Calculated properties

Calculations on ZnIrBr6 (space group R-3) with vdW-DF-C09 yield a theoretical Eg of 0.00 eV.